Simulation summary

| crystal | symmetry | system | functional | result |
|---|---|---|---|---|
| Cu1 Sc1 Se3 Sr1 | P2_1/m, no. 11 | Pr substitutional on Sr (Pr_Sr), under the most favorable growth conditions for the defect | r2SCAN with HSE06 band edges | formation energy with Fermi level at valence band top (charge +1) -0.27 eV; formation energy with Fermi level at valence band top (charge 0) 1.00 eV |
| LaRh0.25Ti0.75O3 | Pnma, no. 62 | chemically disordered alloy | r2SCAN+U | formation energy -3.32 eV/atom |
| Cl1 O3 Pb1 V1 | Pnma, no. 62 | (101) surface, terminated by Cl over Pb, Cl, O and Pb | r2SCAN+rVV10 | filled surface states above valence top 0.45 eV; tensile surface stress averaged over directions 0.2 N/m |
| calcite-type GaBO3 | - | (10-11) surface, terminated by a half-occupied layer of BO over O | DFT (r2SCAN) | filled surface states above valence top 0.38 eV; empty surface states below conduction bottom 0.40 eV; tensile surface stress averaged over directions 0.2 N/m |